PET-OMat-S (machine-learned potential) gives Zr2AuAg [Cmmm] a shear modulus (Hill average) of 25.04 GPa, a Young's modulus (Hill average) of 69.36 GPa, a Poisson's ratio (Hill average) of 0.385, a longitudinal speed of sound in a polycrystal of 3.609 km/s, a transverse speed of sound in a polycrystal of 1.562 km/s and an elastic Debye temperature of 194.5 K.
GGA-PBEsol gives Al5As4Sb [I-4m2, tetragonal] (+1% uniaxial strain along [001], other dimensions held) a calculated band gap of 1.06 eV.